Computed values

Ti₂HfBa₃O₉ [P3̄m1, trigonal]
functional: PBEsol
formation enthalpy: -3.34 eV per atom

Ni₃MnS₄ [P4̄3m, cubic]
functional: optB88-vdW
formation enthalpy: -0.63 eV per atom

TaSn3S4Se4 [P3m1]
functional: PBEsol
remark: doubtful: it includes the strain energy of another functional's geometry
formation enthalpy: -0.25 eV per atom

Pd₂TiCa [P4/mmm, tetragonal]
functional: HSE06
remark: doubtful: it includes the strain energy of another functional's geometry
formation enthalpy: -0.67 eV per atom